DFT results

At the PBEsol ΔSCF on r²SCAN+rVV10 geometries level, an O atom (in C3H9O3Si; bonded to O and C; accepting an H bond from O) of the adsorbed product of the step O-SiMe3* + O3 → O-SiMe2(OOOMe)* (earlier: SiMe3(NMe2) binds at O-H and loses NMe2 as HNMe2) on α-cristobalite SiO2(101) with 4.9 single silanols per nm² (coverage 0.61 per nm²) (remark: its lab check passed, but had no case like this; the product may have lower forms; less sure, as electrons probably drifted into a level that the hole pulls down) shows a binding energy Eb of the oxygen 1s level with respect to the vacuum level of the surface without adsorbates (calibrated to one measured line) of 540.20 eV and an oxygen 1s core-electron binding energy shift (ΔCEBE) from the same level in the substrate of 2.26 eV.
According to PBEsol on r²SCAN+rVV10 geometries, an M-phase (P21/c) HfO2 (011) film with 8 layers of metal ions and vacuum on both sides (after adsorption of 3 H2O per 37 Å² on each of the two surfaces) (remark: not checked against measurements) has a total energy referenced to the bulk monoclinic (P21/c) crystal and isolated H2O molecules at T = 0 K of -76.5 meV per cation.